InGaAl2O6 [C2/c] was studied in r2SCAN meta-GGA, where its distance to the next valence band equals 0.40 eV.
double perovskite La$_{2}$MgTiO$_{6}$ was studied in r2SCAN meta-GGA, where its distance to the next valence band equals 0.00 eV.
orthorhombic Tl$_{2}$CrO$_{4}$ [Pnma] was studied in r2SCAN meta-GGA, where its distance to the next valence band equals 0.00 eV.
Within r2SCAN meta-GGA, PrNdS2F2 [P4mm] is found to have a distance to the next valence band of 0.00 eV.
Within r2SCAN meta-GGA, monoclinic WO$_{2}$(TeO$_{3}$) [Cc] is found to have a distance to the next valence band of 0.15 eV.
monoclinic AgAl(SeO$_{4}$)$_{2}$ [C2/m] was studied in r2SCAN meta-GGA, where its distance to the next valence band equals 0.23 eV.
Within r2SCAN+rVV10, monoclinic Cs$_{3}$HoY$_{2}$S$_{6}$ [C2/m] is found to have a distance to the next valence band of 0.00 eV.
NaAgGaCl5 [C2/c] was studied in r2SCAN+rVV10, where its distance to the next valence band equals 0.00 eV.
Within r2SCAN meta-GGA, cubic LiLuNiSn [F$\bar{4}$3m] is found to have a distance to the next valence band of 0.36 eV.
Within r2SCAN+rVV10, monoclinic C$_{18}$H$_{24}$Br$_{4}$I$_{2}$S$_{8}$ [C2/m] is found to have a distance to the next valence band of 0.34 eV.
Within r2SCAN meta-GGA, orthorhombic LiGeNbO$_{5}$ [Pnma] is found to have a distance to the next valence band of 0.00 eV.
Within r2SCAN meta-GGA, orthorhombic BaSrGa$_{4}$O$_{8}$ [Imm2] is found to have a distance to the next valence band of 0.00 eV.
orthorhombic FrSbTeO$_{6}$ [Imma] was studied in r2SCAN meta-GGA, where its distance to the next valence band equals 0.00 eV.
trigonal Ba$_{3}$Ge$_{6}$O$_{9}$N$_{4}$ [P3] was studied in r2SCAN meta-GGA, where its distance to the next valence band equals 0.02 eV.
rhombohedral Li$_{4}$Y$_{3}$SbSe$_{8}$ [R$\bar{3}$m] was studied in r2SCAN meta-GGA, where its distance to the next valence band equals 0.92 eV.
rock-salt KBr [Fm-3m] was studied in r2SCAN+rVV10, where its distance to the next valence band equals 0.00 eV.
orthorhombic SrGeOSe$_{2}$ [P2$_{1}$2$_{1}$2$_{1}$] was studied in r2SCAN meta-GGA, where its distance to the next valence band equals 0.00 eV.
Within r2SCAN+rVV10, monoclinic C$_{12}$H$_{14}$AgF$_{6}$N$_{6}$P [C2/c] is found to have a distance to the next valence band of 0.00 eV.
Within r2SCAN+rVV10, triclinic C$_{10}$H$_{12}$Cl$_{2}$N$_{4}$O$_{2}$Zn [P$\bar{1}$] is found to have a distance to the next valence band of 0.00 eV.
Within r2SCAN+rVV10, orthorhombic Pb$_{3}$CrO$_{6}$ [Cmc2$_{1}$] is found to have a distance to the next valence band of 0.13 eV.
Within r2SCAN+rVV10, triclinic C$_{30}$H$_{30}$HgN$_{4}$ [P$\bar{1}$] is found to have a distance to the next valence band of 0.01 eV.
Within r2SCAN+rVV10, rhombohedral C$_{2}$H$_{5}$NO [R3c] is found to have a distance to the next valence band of 0.00 eV.
orthorhombic MgZnSe$_{2}$ [Pna2$_{1}$] was studied in r2SCAN+rVV10, where its distance to the next valence band equals 0.00 eV.
orthorhombic CsBi$_{2}$CuS$_{4}$ [Cmc2$_{1}$] was studied in r2SCAN+rVV10, where its distance to the next valence band equals 0.00 eV.
rhombohedral TlYO$_{3}$ [R$\bar{3}$] was studied in r2SCAN meta-GGA, where its distance to the next valence band equals 0.00 eV.
raspite (PbWO4) [P21/c] was studied in r2SCAN meta-GGA, where its distance to the next valence band equals 0.41 eV.
columbite-type MgV$_{2}$O$_{6}$ [Pbcn] was studied in r2SCAN meta-GGA, where its distance to the next valence band equals 0.00 eV.
C12H12O3 [P-1] was studied in r2SCAN+rVV10, where its distance to the next valence band equals 0.22 eV.
triclinic CsPdHCl$_{6}$ [P$\bar{1}$] was studied in r2SCAN+rVV10, where its distance to the next valence band equals 0.04 eV.
Within r2SCAN meta-GGA, half-Heusler HfRhAs is found to have a distance to the next valence band of 0.00 eV.
rhombohedral PaHTe$_{2}$ [R3m] was studied in r2SCAN+rVV10, where its distance to the next valence band equals 0.35 eV.
monoclinic CsRb$_{2}$AcF$_{6}$ [C2/m] was studied in r2SCAN meta-GGA, where its distance to the next valence band equals 0.08 eV.